DFT results

crystal	symmetry	theory	result
orthorhombic Gd7LuO12	I212121	DFT-r2SCAN	percent change of axes for 1 percent of volume (a) 0.34; percent change of axes for 1 percent of volume (b) 0.33; percent change of axes for 1 percent of volume (c) 0.33
BaPr2CuO5	P4/mbm	DFT-r2SCAN	percent change of axes for 1 percent of volume (a) 0.35; percent change of axes for 1 percent of volume (c) 0.30
orthorhombic CdZnO2	Pna21	DFT-r2SCAN	percent change of axes for 1 percent of volume (a) 0.35; percent change of axes for 1 percent of volume (b) 0.26; percent change of axes for 1 percent of volume (c) 0.39
hexagonal ZrIr3B4	P63/m	DFT-r2SCAN	percent change of axes for 1 percent of volume (a) 0.38; percent change of axes for 1 percent of volume (c) 0.23
MnTa2O6	Pbcn	r2SCAN+U	percent change of axes for 1 percent of volume (a) 0.31; percent change of axes for 1 percent of volume (b) 0.44; percent change of axes for 1 percent of volume (c) 0.25
thortveitite-type magnesium diarsenate	-	DFT-r2SCAN	percent change of axes for 1 percent of volume (a) 0.43; percent change of axes for 1 percent of volume (b) 0.38; percent change of axes for 1 percent of volume (c) 0.25
MoO2-type technetium(IV) oxide	-	DFT-r2SCAN	percent change of axes for 1 percent of volume (a) 0.53; percent change of axes for 1 percent of volume (b) -0.01; percent change of axes for 1 percent of volume (c) 0.50
ZnGaON	Pca21	DFT-r2SCAN	percent change of axes for 1 percent of volume (a) 0.33; percent change of axes for 1 percent of volume (b) 0.35; percent change of axes for 1 percent of volume (c) 0.32